First-principles data

[r2SCAN+rVV10] Pd2S3 (Cmcm, No. 63): elongation of the crystal's equilibrium form = 1.35, ECS flatness = 4.768, largest {hkl} Wulff area fraction = 68 %, average surface energy of the equilibrium crystal shape = 0.39 J m⁻², formation energy of a 5-nanometer particle = -0.223 eV atom⁻¹, degree of sphericity of the equilibrium crystal habit = 0.60
[RPBE] Rh6Sn5B2 (P-62m, No. 189), (10-10) surface: hydrogen adsorption energy calculated with the RPBE functional = -0.26 eV, CO adsorption energy (RPBE) = -1.219 eV, RPBE adsorption energy of H relative to that of CO = 0.96 eV
[the study of a defect (r2SCAN, against HSE06's band edges)] monoclinic Cu2SiS3 (Cc, No. 9), Cd on the Si site: E_f(defect) at EF = (EV + EC)/2 for the most favorable chemical potentials = 1.39 eV
[r2SCAN meta-GGA] TaMn2B4 (Immm), (112) surface: adsorption energy of the undissociated H2 molecule with the r²SCAN meta-GGA = -0.45 eV
[r2SCAN meta-GGA] Ti6NbRh5 (Immm, No. 71): volume = 15.0 Å³ per atom
[r2SCAN meta-GGA] NaSnF5 (C2/c, No. 15): theoretical density = 3.62 g cm⁻³, decomposition energy ΔEd (compound minus competing phases) = 1 meV atom⁻¹, cohesive energy (E_coh) = 4.04 eV atom⁻¹
[r2SCAN+rVV10] Ga2TeS2 (Cc), (010) surface: specific surface energy = 0.58 J m⁻²
[r2SCAN meta-GGA] elpasolite Rb2NaYF6 (Fm-3m, No. 225): theoretical density = 3.83 g cm⁻³, decomposition energy ΔEd (compound minus competing phases) = 3 meV atom⁻¹, cohesive energy (E_coh) = 4.78 eV atom⁻¹
[r2SCAN meta-GGA] Fe2MnAl (I4/mmm, No. 139), (110) surface: WF = 4.26 eV
[r2SCAN+rVV10] Ca2Zn6Al (P-3m1, No. 164): theoretical density = 5.06 g cm⁻³, decomposition energy ΔEd (compound minus competing phases) = 45 meV atom⁻¹, cohesive energy (E_coh) = 2.28 eV atom⁻¹, DOS(EF) = 0.37 per eV per atom
[r2SCAN meta-GGA] Hf3Al3C5 (P63/mmc): magnetic moment per atom = 0.00 Bohr magnetons per atom
[r2SCAN+rVV10] B6P (R-3m, No. 166): theoretical density = 2.62 g cm⁻³, decomposition energy ΔEd (compound minus competing phases) = -185 meV atom⁻¹, cohesive energy (E_coh) = 6.21 eV atom⁻¹ [observed: density 2.6 g/cm³ (crystal or theoretical maximum density)]
[r2SCAN meta-GGA] TlU3O9 (P6/mmm): theoretical density = 7.61 g cm⁻³, decomposition energy ΔEd (compound minus competing phases) = 43 meV atom⁻¹, cohesive energy (E_coh) = 6.43 eV atom⁻¹, DOS(EF) = 0.93 per eV per atom
[r2SCAN meta-GGA] ordered ScIn0.75Al0.25 (P4/mmm, No. 123): compression modulus = 74 GPa
[DFT (PBEsol)] ScNi (Pm-3m, No. 221), (111) surface, no spin: specific surface energy = 1.71 J m⁻²
[r2SCAN+rVV10] cubic perovskite BaNbO3 (Pm-3m), (110) surface: WF = 3.06 eV
[r2SCAN meta-GGA] Hf3Sb (I-4, No. 82), (110) surface: WF = 3.56 eV
[a learned potential, on slabs that it relaxed and DFT didn't] Hf2CBi (P63/mmc, No. 194): mean surface energy γ of the equilibrium morphology (slabs relaxed by ML force field, not by DFT) = 1.50 J m⁻², area fraction of the dominant facet family in the Wulff shape (MLIP-relaxed slabs, no DFT relaxation) = 39 %, equilibrium morphology flatness from MLFF-optimised slabs without DFT re-optimisation = 1.362, elongation of the equilibrium crystal shape from slabs relaxed with a machine-learned potential rather than DFT = 1, Wulff shape sphericity (MLIP-relaxed slabs, no DFT relaxation) = 0.93
[r2SCAN meta-GGA] PmAlSi (I41md) (remark: 4f moments left out): magnetic moment per atom = 0.00 Bohr magnetons per atom
[r2SCAN+rVV10] Zr2NiAl3 (R-3m, No. 166): shear modulus G = 97 GPa, Young's modulus (Y) = 234 GPa
[HSE06 hybrid DFT] ZnAlAsSe (R3m, No. 160): theoretical direct gap Eg^dir = 2.36 eV, theoretical density = 4.44 g cm⁻³, decomposition energy ΔEd (compound minus competing phases) = 4 meV atom⁻¹
[the study of a defect (r2SCAN, against HSE06's band edges, with one trapped carrier's self-interaction removed)] ordered Cd0.8Zn0.2S (R3m, No. 160), As on the S site: E_f(defect) at EF = (EV + EC)/2 for the most favorable chemical potentials = 0.89 eV
[r2SCAN meta-GGA] TlSc4Se3 (P63/mmc), (10-12) surface: specific surface energy = 0.86 J m⁻²
[HSE06 hybrid DFT] BaGe3O4 (P-62c, No. 190): bulk modulus K at the HSE06 level = 40 GPa, HSE06 shear modulus G = 22 GPa, HSE06 Young's modulus = 56 GPa